{"formula": "lone Y atom on a free-standing graphene sheet with a 555777-type double vacancy", "case": "as adsorbed", "xc": "r²SCAN+rVV10", "remark": "an electronic state is unsure; the spin state depends on the k-mesh", "Hirshfeld moment of Y [μB]": 0.47, "net spin moment [μB]": 0}
{"formula": "Y single atom on pristine 1T-phase SnS2 monolayer, free-standing", "case": "as adsorbed", "xc": "r²SCAN+rVV10", "remark": "the spin state depends on the k-mesh", "Hirshfeld moment of Y [μB]": 0.03, "net spin moment [μB]": 1}